Simulation summary

crystal  symmetry  theory  a-axis length [Å]  cell length c [Å]  ρ_calc [g/cm3]  mean nearest-neighbour (NN) spacing [Å]  shortest interatomic contact [Å]
Ca₃Pd₂In₃Ge  P6̄2m  r2SCAN  7.644  4.108  5.992  2.927  2.837